[r2SCAN+rVV10] Sn2Sb2Se5 in P-3m1: pressure coefficient of the band gap dE_g/dP = -81.9 meV/GPa, calculated volumetric deformation potential of the energy gap = 3.14 eV, calculated volume deformation potential of the minimum direct band gap = 5.55 eV, bulk modulus (K) = 38.4 GPa
[r2SCAN] Ag2CaF8 in C2/c: V/N = 16.1 Å³ per atom